DFT results

ordered Mg0.2Zn0.8O(010) surface in #71, 4.3 Å film by DFT (LDA) -> ionization energy 5.3 eV
RbScTe2(11-20) surface in #194, 8.5 Å film by r2SCAN+D3(BJ) -> ionization energy 4.5 eV
AsGaInN(11-20) surface in #160, 9.3 Å film by r2SCAN+D3(BJ) -> ionization energy 4.8 eV
HfGeO4 in P-421m, (100) surface, 6.9 Å film by hybrid DFT (HSE06) -> ionization energy 8.7 eV
Al3AsSb2(100) surface in #119, 10.6 Å film by TASK -> ionization energy 5.2 eV
SbSe2 in #12, freestanding sheet, 1 layer by rev-vdW-DF2 -> ionization energy 5.3 eV
AgCl6CuTl2(100) surface in #139, 6.9 Å film by DFT (LDA) -> ionization energy 6.8 eV
BiNO4 in #39, freestanding sheet, 1 layer by SG4 -> ionization energy 8.1 eV
Sc2Te3(010) surface in #11, 8.1 Å film by DFT-PBEsol -> ionization energy 5.4 eV
ordered Cd0.5Hg0.5Te, (001) thin film, about 12 Å thick (on the ordered crystal's own axes) by hybrid DFT (HSE06) -> ionization energy 5.1 eV
ZnGeN2 in I-42d, (110) surface, 9.6 Å film by HSEsol -> ionization energy 6.6 eV
KBiS2 in P-3m1, (10-10) surface, 10.5 Å film by optB86b-vdW -> ionization energy 5.0 eV
Cl2H2MgO(100) surface in #62, 13.2 Å film by TPSS -> ionization energy 7.3 eV
ZrSn2S4Se2 in C2/m, sheet, 2 layers by BEEF-vdW -> ionization energy 6.6 eV
MgTe4Y2(010) surface in #12, 4.3 Å film by DFT (LDA) -> ionization energy 6.0 eV
CsGeS5Ta(100) surface in #2, 13.2 Å film by SG4 -> ionization energy 5.1 eV
BaCo2F6(11-20) surface in #162, 10.6 Å film by DFT-PBEsol -> ionization energy 4.9 eV
In2P4Sr3(001) surface in #58, 6.4 Å film by TASK -> ionization energy 3.7 eV
AgBaNaSe4Sn(100) surface in #82, 3.7 Å film by N12-SX -> ionization energy 6.2 eV
NaBGeO4 in I-4, (100) surface, 7.2 Å film by DFT (r2SCAN) -> ionization energy 5.3 eV
CdISb in #11, freestanding sheet, 1 layer by HSE06+D3(BJ) -> ionization energy 5.6 eV
In2O8SnTe(010) surface in #65, 10.5 Å film by DFT-PBEsol -> ionization energy 7.3 eV
NaCdSbS3 in C2/c, (110) surface, 8.5 Å film by DFT (LDA) -> ionization energy 5.1 eV
ordered Hg0.5Zn0.5S(010) surface in #33, 4.0 Å film by DFT-PBEsol -> ionization energy 6.0 eV